{"formula": "Ta-Fe-Co-Pt compound Ta₂FeCoPt₄", "sg": "Cmmm", "xc": "PBEsol", "lowest optical phonon at the zone centre (negative if imaginary) [cm⁻¹]": 76.92}
{"formula": "Zn2In3", "sg": "P-3m1", "xc": "HSE06", "lowest optical phonon at the zone centre (negative if imaginary) [cm⁻¹]": 55.65}
{"formula": "vanadium zirconium tantalum germanide (VZrTa₂Ge₂)", "sg": "I4mm", "xc": "PET-MAD-S 1.6 (machine-learned potential)", "lowest optical phonon at the zone centre (negative if imaginary) [cm⁻¹]": 101.9}
{"formula": "MoP (molybdenum monophosphide)", "sg": "Cmcm", "case": "lattice fixed to that of CrP", "xc": "HSE06", "lowest optical phonon at the zone centre (negative if imaginary) [cm⁻¹]": 194.1}
{"formula": "Co-Ni compound CoNi₅", "sg": "P4/mmm", "case": "+1.6% axial strain along [110] at fixed cross-section", "xc": "PBEsol", "lowest optical phonon at the zone centre (negative if imaginary) [cm⁻¹]": 110.8}
{"formula": "Mg-Sn-Bi compound MgSnBi₂", "sg": "I-42d", "xc": "PBEsol", "remark": "metallic, and in good metals electrons carry most of the heat; the lattice part leaves out scattering by electrons, so may be too high", "lowest optical phonon at the zone centre (negative if imaginary) [cm⁻¹]": 16.46, "mean lattice thermal conductivity at 300 K [W/(m K)]": 0.770, "lattice thermal conductivity across the c axis at 300 K [W/(m K)]": 0.793, "lattice thermal conductivity along the c axis at 300 K [W/(m K)]": 0.722, "mean lattice thermal conductivity at 300 K with a single isotope of each element [W/(m K)]": 0.774}
{"formula": "KLuSe2", "sg": "P-3m1", "xc": "PBEsol", "lowest optical phonon at the zone centre (negative if imaginary) [cm⁻¹]": 79.84, "mean electronic relative permittivity": 5.738, "long-wavelength refractive index (mean over directions)": 2.395, "birefringence (extraordinary less ordinary index)": -0.365}
{"formula": "indium gallium phosphide (InGa₆P₇)", "sg": "R3m", "case": "under biaxial strain of -1% in the (0001) plane", "xc": "HSE06", "lowest optical phonon at the zone centre (negative if imaginary) [cm⁻¹]": 42.30}
{"formula": "MgAg₂GeTe₄", "sg": "I-42m", "xc": "LDA", "lowest optical phonon at the zone centre (negative if imaginary) [cm⁻¹]": 23.93}
{"formula": "ordered In₀.₅Ga₀.₅P", "sg": "R3m", "xc": "PBEsol", "lowest optical phonon at the zone centre (negative if imaginary) [cm⁻¹]": 45.61, "mean lattice thermal conductivity at 300 K [W/(m K)]": 28.18, "lattice thermal conductivity across the c axis at 300 K [W/(m K)]": 29.99, "lattice thermal conductivity along the c axis at 300 K [W/(m K)]": 24.55, "mean lattice thermal conductivity at 300 K with a single isotope of each element [W/(m K)]": 28.79}
{"formula": "Co-Pt-Ni compound Co₄PtNi", "sg": "P6/mmm", "case": "at p = 9 GPa", "xc": "EAM (force field)", "lowest optical phonon at the zone centre (negative if imaginary) [cm⁻¹]": -100.8}
{"formula": "Ti-Co compound Ti₅Co", "sg": "P4/mmm", "xc": "PET-OMat-S (machine-learned potential)", "lowest optical phonon at the zone centre (negative if imaginary) [cm⁻¹]": 93.42}